Formula & Space group & Case & Functional & Remark & Result \\
\hline
theta-Al2O3 & C2/m & F on O's site next to Mg on Al's site, in its lowest form at each charge & DD-r2SCAN & the supercell may bias an open shell's anisotropy; not checked against measurements & dE_f/dε_∥ ((001) biaxial strain, tension positive, charge state +1, EF = E_VBM) -147 meV/%; rate of change of formation energy with axial tensile strain, stress applied along [100] only, charge +1, electron chemical potential at the valence band maximum -28 meV/% \\
monoclinic HfO2 & P21/c & Ba on Hf's site next to Ta on Hf's site, in its lowest form at each charge & r²SCAN & the spin is unsure; the pair may not be bound; the supercell may bias an open shell's anisotropy; not checked against measurements & dE_f/dε_∥ ((001) biaxial strain, tension positive, charge state -3, EF = E_VBM) -463 meV/%; rate of change of formation energy with axial tensile strain, stress applied along [100] only, charge -3, electron chemical potential at the valence band maximum -254 meV/% \\